Calculated properties

vacant O site near the boundary between non-crystalline HfO2 and non-crystalline Al2O3, 3.0 Å from interface 1 in a-HfO2, coordinated by 3 Hf by TASK (remark: one site in one model; shallow levels aren't counted; a lower structure may be missing) -> preferred charge state for a Fermi level at the valence band top of amorphous HfO2 2 e, thermodynamically stable charge state for E_F at the a-HfO2 CBM 0.00 e